Computed values

Crystal  Symmetry  Case  Theory  Remark  Result
alpha-beryllium iodide  -  point defect Ga_Be  HSE06 hybrid DFT  -  donor level (+1/0) above Ev 2.13 eV; donor level (+1/0) below Ec 2.65 eV; acceptor level (0/−1) above Ev 2.29 eV; acceptor level (0/−1) below Ec 2.48 eV
Ti2Pd2AlSb  I-42d  point defect C_Sb  HSE06 hybrid DFT  -  donor level (+1/0) above Ev 0.18 eV; donor level (+1/0) below Ec 0.69 eV; acceptor level (0/−1) above Ev 0.40 eV; acceptor level (0/−1) below Ec 0.46 eV
bixbyite In2O3  Ia-3  Mo on In's site next to interstitial H  HSE06 hybrid DFT  -  transition level (+4/+3) above Ev 1.35 eV; transition level (+4/+3) below Ec 1.25 eV; triple donor level (+3/+2) above Ev 2.00 eV; triple donor level (+3/+2) below Ec 0.60 eV
PbIBr (lead bromide iodide)  Pnma  point defect Bi_Pb  HSE06 hybrid DFT  further charges may be stable  transition level (+1/−1) above Ev 2.38 eV; transition level (+1/−1) below Ec 0.88 eV; transition level (−1/−3) above Ev 2.68 eV; transition level (−1/−3) below Ec 0.58 eV
2H-molybdenum disulfide  P63/mmc  point defect Ir_Mo  DD-RSH-CAM  further charges may be stable  donor level (+1/0) above Ev 0.47 eV; donor level (+1/0) below Ec 1.01 eV; acceptor level (0/−1) above Ev 0.83 eV; acceptor level (0/−1) below Ec 0.65 eV
MgTa2O6  Pbcn  interstitial Ta  HSE06 hybrid DFT  further charges may be stable  triple acceptor level (−2/−3) above Ev 5.22 eV; triple acceptor level (−2/−3) below Ec 0.53 eV
Hf3ZrS8  R-3m  Al on Hf's site  HSE06 hybrid DFT  -  transition level (+1/−1) above Ev 0.35 eV; transition level (+1/−1) below Ec 1.35 eV
NbSbO4  Pna21  Sb vacancy  HSE06 hybrid DFT  -  transition level (−1/−3) above Ev 1.04 eV; transition level (−1/−3) below Ec 2.69 eV
BaNdGaO4  P212121  point defect V_Ga  r2SCAN with HSE06 band edges  further charges may be stable; 4f levels left out  triple acceptor level (−2/−3) above Ev 1.87 eV; triple acceptor level (−2/−3) below Ec 3.61 eV
OsGa3  P42/mnm  Si on Ga's site, site 8j at 0.35 0.35 0.27  HSE06 hybrid DFT  -  donor level (+1/0) above Ev 1.14 eV; donor level (+1/0) below Ec 0.01 eV
wurtzite AlN  P63mc  Ge on Al's site next to Si on Al's site  PBE0  -  transition level (+2/0) above Ev 4.46 eV; transition level (0/−2) above Ev 5.75 eV
α-lithium oxide  -  point defect N_O  r2SCAN with HSE06 band edges  -  donor level (+1/0) above Ev 1.21 eV; donor level (+1/0) below Ec 5.44 eV; acceptor level (0/−1) above Ev 3.10 eV; acceptor level (0/−1) below Ec 3.56 eV
Ag2HgSiS4  I-42m  Li on Hg's site  HSE06 hybrid DFT  -  acceptor level (0/−1) above Ev 0.09 eV; acceptor level (0/−1) below Ec 1.44 eV
Ga2Se5  C2/m  point defect V_Se, 4i position, fractional coordinates 0.41, 0, 0.12  HSE06 hybrid DFT  By its imaginary polar vibration the perfect crystal would distort at 0 K, and these numbers are for the undistorted form  double acceptor level (−1/−2) above Ev 1.75 eV; double acceptor level (−1/−2) below Ec 0.11 eV
GaN (gallium nitride)  -  Ca_Ga–P_N complex  r2SCAN meta-GGA  Ca_Ga–P_N can rearrange into a lower defect  donor level (+1/0) above Ev 0.30 eV; acceptor level (0/−1) above Ev 0.66 eV
Hg4BeSe5  I-4  point defect Hg_i  r2SCAN+rVV10 with HSE06 band edges  further charges may be stable  double donor level (+2/+1) above Ev 0.61 eV; double donor level (+2/+1) below Ec 0.01 eV; donor level (+1/0) above Ev 0.62 eV; donor level (+1/0) below Ec 0.00 eV